DFT results

barite-type potassium perchlorate was studied in DFT (LDA), where its calculated bandgap equals 6.09 eV. As measured, it has a band gap of 6.0 eV (approximate value).